Calculated properties

* Ca₃Mg₄Cu₂ (C2/m, monoclinic): DFT-r2SCAN imaginary part of the interband dielectric function at 0.5 eV 103, imaginary part of the interband dielectric function at 0.75 eV 67, imaginary part of the interband dielectric function at 1 eV 35, imaginary part of the interband dielectric function at 1.25 eV 21, imaginary part of the interband dielectric function at 1.5 eV 14, imaginary part of the interband dielectric function at 2 eV 8.0